First-principles data

SrCu₂GeSe₄(031) in Ama2 by r²SCAN (remark: may be polar) -> surface energy 0.47 J/m²
Tl₃TaSe₄ in I4̄3m by HSE06 -> calculated direct gap Eg^dir 2.78 eV, calculated fundamental gap including spin–orbit effects 2.35 eV